Simulation summary

With DFT (PBE), we obtain for Cl substituting for S (site 2 of 3) in a sheet of Ge2S3Se (site fraction 1/18) a substitution energy of -1.1 eV.
With r2SCAN meta-GGA, we obtain for P substituting for Ge in Si4GeC3 in P-43m (site fraction 1/4) a substitution energy of -2.6 eV.
Calculations on Nb substituting for Mo in KMo3S3 in P63/m (1 in 12) with DFT (PBEsol) yield a substitution energy of -0.4 eV.
With DFT (PBEsol), we obtain for Si substituting for B in AlBN2 in Pmc2_1 (site fraction 1/16) a substitution energy of 1.5 eV.
Calculations on Br substituting for Se in BiCuSeO in P4/nmm (1 in 8) with MACE-MPA-0 (machine-learned potential) yield a substitution energy of -0.5 eV.
With MACE-MPA-0 (machine-learned potential), we obtain for O substituting for N in NbZrN2 in P-6m2 (site fraction 1/18) a substitution energy of -1.1 eV.
With PBE+rVV10L, we obtain for Zr substituting for Mo in beta-MoSi2 in P6_222 (site fraction 1/9) (remark: doubtful: it includes the strain energy of another functional's geometry) a substitution energy of 0.1 eV.
Calculations on Si substituting for Al (10-fold site) in RuCuAl4 in R-3m (site fraction 1/16) with DFT (PBEsol) yield a substitution energy of -0.4 eV.